Simulation summary

NbNF2 (space group P-3m1); r2SCAN+rVV10; magnetic moment: 0.00 μB/atom
PtAu2O5 (space group Imma); r²SCAN; volume: 14.6 Å³/atom
Rh2Pt3Zn3 (space group P2/m); r²SCAN; magnetic moment: 0.00 μB/atom
BaMgAsF (space group P63mc); AFQMC on cohesion (with the RPA's size correction); cohesive energy by AFQMC: 4.04 eV per atom; share of the cohesive energy that comes from correlation: 31 %
Rh2WO6 (space group P42/mnm); B3LYP; calculated least direct gap: 1.70 eV; density: 8.13 g/cm³; energy above competing phases: 2 meV/atom
Ba2MnAlN3 (space group P1); r²SCAN; calculated band gap: 0.40 eV
Ga8Si (space group P2221); r²SCAN; volume: 20.3 Å³/atom
LiSr3OsO6 (space group R-3c); r²SCAN; largest atomic moment: 1.34 μB; magnetisation: 0.00 T; lead of parallel spins over the best other order: -40 meV per magnetic atom
ordered GeSe0.8S0.2 (space group R-3m); r2SCAN+rVV10; density: 5.53 g/cm³; energy above competing phases: 89 meV/atom; cohesive energy: 3.58 eV/atom; states at Fermi level: 0.00 per eV per atom
Nb4S5 (space group R3m); r2SCAN+rVV10; volume: 16.8 Å³/atom
pyrite-type NiSe2; r2SCAN+rVV10; density: 6.69 g/cm³; energy above competing phases: -42 meV/atom; cohesive energy: 3.78 eV/atom; states at Fermi level: 0.18 per eV per atom [experiment: density = 6.7948 g/cm³ (300 K)]
Cu2ZnFe2Al2Te8 (space group Cmm2); r2SCAN+rVV10; volume: 28.0 Å³/atom
TiIn (space group P4/mmm), (101) surface; GGA-PBEsol; work function: 4.36 eV
GeTeSe4 (space group C2/m); r2SCAN+rVV10; density: 5.17 g/cm³; energy above competing phases: 32 meV/atom; cohesive energy: 3.02 eV/atom
Li2CoNi6Ga3 (space group I4/mmm); r²SCAN; bulk modulus: 149 GPa
ScPd3 (space group Fm-3m); r2SCAN+rVV10; formation energy: -0.71 eV/atom